DFT results

HSE06 hybrid DFT predicts that a regular Ge-Ge bond near the GeO$_{2}$/Ge(001) interface with an N atom added (1.1 Å deep in Ge, measured from interface 1) (remark: one site in one model; shallow levels aren't counted; the defect moves or rebonds away from this site; a nearby site is lower; a lower state of another sort isn't counted; includes a wider rearrangement of the stack) has a thermodynamically stable charge state with the Fermi level at the Ge valence band maximum of 1 e and a q at E$_{F}$ = E$_{CBM}$ of Ge of -1 e. r2SCAN meta-GGA gives a Ge vacancy near the SiO$_{2}$/Ge(001) interface (0.8 Å into the Ge from interface 1, at a site bonded to 2 Ge + 2 O) (remark: one site in one model; shallow levels aren't counted; includes a wider rearrangement of the stack; the carrier is trapped on other atoms nearby) a thermodynamically stable charge state with the Fermi level at the Ge valence band maximum of 0.00 e and a q at E$_{F}$ = E$_{CBM}$ of Ge of -1 e.